First-principles data

| Crystal | System | Functional | Remark | Result |
|---|---|---|---|---|
| sinoite (disilicon dinitride oxide) | nitrogen vacancy next to boron substituting for silicon, global-minimum configuration found for each charge state | DD-r²SCAN | the pair may not be bound; not checked against measurements | lowest principal value of the elastic dipole (positive if it expands the crystal) (charge -2, Fermi level at the valence band top) -5.6 eV; middle principal value of the elastic dipole (positive if it expands the crystal) (charge -2, Fermi level at the valence band top) 6.9 eV; highest principal value of the elastic dipole (positive if it expands the crystal) (charge -2, Fermi level at the valence band top) 11.8 eV |
| gaseous Mo(CO)5(NMe3) | name: pentacarbonyl(trimethylamine)molybdenum | binary-encounter-Bethe (BEB) theory on G0W0 levels//ωB97X-D3(BJ) | not checked against measurements | peak total electron-impact ionization cross section 33.0 Å²; electron energy at the peak of the ionization cross section 82 eV |
| beryllium and hafnium co-doped GaN, rocksalt phase, at 25% and 25% of the cation sites, respectively | 0 GPa, Ga<sub>24</sub>Be<sub>12</sub>Hf<sub>12</sub>N<sub>48</sub> quasirandom supercell, single configuration | LDA | the same calculation in r2SCAN+rVV10 missed its lab check | energy relative to the wurtzite phase 388.0 meV per formula unit |
| Si-rich a-SiN:H with 13 at.% H (Si<sub>52</sub>N<sub>56</sub>H<sub>16</sub> model) | reaction Si-Si + HCl → Si-Cl + H-Si of one molecule with one Si-Si bond, encounter complex, one 2.28 Å Si–Si bond taken as typical, attacked Si bonded to 2 N and 2 Si, leaving Si to 2 N and 2 Si angled at 86°, 102°, 119° from the bond | r²SCAN+rVV10 | the glass is a bond-switching model | Bader charge of the attacked Si 1.50 e; Bader charge of the leaving Si 1.47 e; Bader charge of the molecule's Cl -0.41 e; Bader charge of the transferred H 0.34 e |